Simulation summary

orthorhombic N4 Ti1 W3(1 0 0) slab [Imm2], 7.1 Å thin film | DFT (PBEsol) | D(E) averaged from about 0.2 eV below to about 0.2 eV above EF 0.490 states/eV per atom
hexagonal Ir1 Ru3(11-20) slab [P-6m2], 6.7 Å thin film | hybrid DFT (HSE06) | D(E) averaged from about 0.2 eV below to about 0.2 eV above EF 0.769 states/eV per atom
tetragonal La2 Mg1 Y1 [I-4m2] | HISS | D(E) averaged from about 0.2 eV below to about 0.2 eV above EF 1.183 states/eV per atom | ⟨vF⟩ 2.873 10⁵ m/s
brucite-type H2CoO2, 2D sheet, 4L | r2SCAN+rVV10 | D(E) averaged from about 0.2 eV below to about 0.2 eV above EF 1.009 states/eV per atom | spin polarization P close to the Fermi level -100 % | maximum local spin moment 2.707 Bohr magnetons
orthorhombic Hf2 In3 Zr1(0 1 0) slab [Cmmm], 6.6 Å thin film | hybrid DFT (HSE06) | D(E) averaged from about 0.2 eV below to about 0.2 eV above EF 0.827 states/eV per atom
hexagonal Al3 Pd1 Si2 Y3 [P-62m] | DFT (LDA) | D(E) averaged from about 0.2 eV below to about 0.2 eV above EF 0.413 states/eV per atom
orthorhombic Ge6 Mo1 Zr2(0 0 1) slab [C222], 13.7 Å thin film | hybrid DFT (HSE06) (remark: doubtful) | D(E) averaged from about 0.2 eV below to about 0.2 eV above EF 0.371 states/eV per atom
tetragonal Mg1 Ti1(1 0 1) slab [P4/nmm], 8.2 Å thin film | DFT (r2SCAN) | D(E) averaged from about 0.2 eV below to about 0.2 eV above EF 0.873 states/eV per atom